Calculations on MoCl5 adsorbed on a full inhibitor layer of dichlorodimethylsilane (bound by SiMe2Cl2 + H* → SiC2H6Cl* + HCl; 2.6 per nm²), less one molecule per cell, on amorphous Si3N4, surface groups: 4.3 NH2/nm² + 4.3 NH/nm² (1.16 nm² cell) with transition-state theory on rev-vdW-DF2//r2SCAN+rVV10 (remark: not checked against measurements; one patch of a glass that a learned potential made; the slab has a lower form; with estimated vibrations) yield an activation energy of non-dissociative desorption at 400 °C (Arrhenius) of 1.05 eV, a base-10 logarithm of the rate constant for desorption of the intact molecule in s⁻¹ at 250 °C of 9.0, a base-10 logarithm of the rate constant for desorption of the intact molecule in s⁻¹ at 400 °C of 11.3 and a base-10 logarithm of the rate constant for desorption of the intact molecule in s⁻¹ at 550 °C of 12.7.
With transition-state theory on optB88-vdW//r2SCAN+rVV10, we obtain for (cyclopentadienyl)tris(dimethylamido)hafnium adsorbed on a full inhibitor layer of butanoic acid (bound by nPrCOOH + OH* → C4H7O2* + H2O; 5.0 per nm²), less one molecule per cell, on amorphous HfO2 with 6.7 OH per nm² (1.19 nm² cell) (remark: not checked against measurements; one patch of a glass that a learned potential made; with estimated vibrations) an activation energy of non-dissociative desorption at 250 °C (Arrhenius) of 1.15 eV, a base-10 logarithm of the rate constant for desorption of the intact molecule in s⁻¹ at 150 °C of 5.4, a base-10 logarithm of the rate constant for desorption of the intact molecule in s⁻¹ at 250 °C of 8.1 and a base-10 logarithm of the rate constant for desorption of the intact molecule in s⁻¹ at 350 °C of 9.8.
Calculations on H2O adsorbed on a full inhibitor layer of pivalic acid (bound by tBuCOOH + OH* → C5H9O2* + H2O; 2.8 per nm²) on amorphous SiO2 with 4.1 OH/nm² (1.45 nm² cell) with transition-state theory on r2SCAN+rVV10 (remark: this method missed its lab check on layers' densities and losses; one patch of a glass that a learned potential made; the slab has a lower form) yield an activation energy of non-dissociative desorption at 250 °C (Arrhenius) of 0.39 eV, a log10 of the frequency factor for molecular desorption in s⁻¹ at 250 °C of 14.6, a base-10 logarithm of the rate constant for desorption of the intact molecule in s⁻¹ at 150 °C of 9.9, a base-10 logarithm of the rate constant for desorption of the intact molecule in s⁻¹ at 250 °C of 10.8, a base-10 logarithm of the rate constant for desorption of the intact molecule in s⁻¹ at 350 °C of 11.4 and a base-10 logarithm of the rate constant for desorption of the intact molecule in s⁻¹ at 450 °C of 11.8.
Calculations on isopropoxodimethylaluminium adsorbed on a full inhibitor layer of (dimethylamino)trimethylsilane (bound by SiMe3(NMe2) + H* → SiC3H9* + C2H7N; 2.7 per nm²) on amorphous Al2O3 with 7.2 OH per nm² (1.11 nm² cell) with transition-state theory on optB88-vdW//r2SCAN+rVV10 (remark: not checked against measurements; one patch of a glass that a learned potential made; the slab has a lower form; with estimated vibrations) yield an activation energy of non-dissociative desorption at 250 °C (Arrhenius) of 1.30 eV, a base-10 logarithm of the rate constant for desorption of the intact molecule in s⁻¹ at 150 °C of 7.7, a base-10 logarithm of the rate constant for desorption of the intact molecule in s⁻¹ at 250 °C of 10.6 and a base-10 logarithm of the rate constant for desorption of the intact molecule in s⁻¹ at 350 °C of 12.6.
With transition-state theory on optB88-vdW//r2SCAN+rVV10, we obtain for tetrakis(tert-butoxo)hafnium adsorbed on a full inhibitor layer of trimethoxy(propyl)silane (bound by Si(nPr)(OMe)3 → SiC5H13O2* + CH2O* + ½ H2; 2.0 per nm²) on bare W(110) (1.48 nm² cell) (remark: not checked against measurements; with estimated vibrations) an activation energy of non-dissociative desorption at 250 °C (Arrhenius) of 1.30 eV, a base-10 logarithm of the rate constant for desorption of the intact molecule in s⁻¹ at 150 °C of 5.3, a base-10 logarithm of the rate constant for desorption of the intact molecule in s⁻¹ at 250 °C of 8.3 and a base-10 logarithm of the rate constant for desorption of the intact molecule in s⁻¹ at 350 °C of 10.3.
With transition-state theory on r2SCAN+rVV10, we obtain for (cyclopentadienyl)trimethoxohafnium adsorbed on a full inhibitor layer of aniline (bound by aniline → C6H6N* + ½ H2; 1.9 per nm²), less one molecule per cell, on bare Ru(0001) (1.57 nm² cell) (remark: not checked against measurements; with estimated vibrations) an activation energy of non-dissociative desorption at 250 °C (Arrhenius) of 2.03 eV, a log10 of the frequency factor for molecular desorption in s⁻¹ at 250 °C of 23.1, a base-10 logarithm of the rate constant for desorption of the intact molecule in s⁻¹ at 150 °C of -1.1, a base-10 logarithm of the rate constant for desorption of the intact molecule in s⁻¹ at 250 °C of 3.5 and a base-10 logarithm of the rate constant for desorption of the intact molecule in s⁻¹ at 350 °C of 6.7.
Calculations on trimethylindium adsorbed on a full inhibitor layer of aniline (bound by aniline → C6H6N* + ½ H2; 2.6 per nm²), less one molecule per cell, on clean Mo(110) (1.54 nm² cell) with transition-state theory on r2SCAN+rVV10 (remark: not checked against measurements; with estimated vibrations) yield an activation energy of non-dissociative desorption at 250 °C (Arrhenius) of 2.18 eV, a log10 of the frequency factor for molecular desorption in s⁻¹ at 250 °C of 18.7, a base-10 logarithm of the rate constant for desorption of the intact molecule in s⁻¹ at 150 °C of -7.2, a base-10 logarithm of the rate constant for desorption of the intact molecule in s⁻¹ at 250 °C of -2.3 and a base-10 logarithm of the rate constant for desorption of the intact molecule in s⁻¹ at 350 °C of 1.1.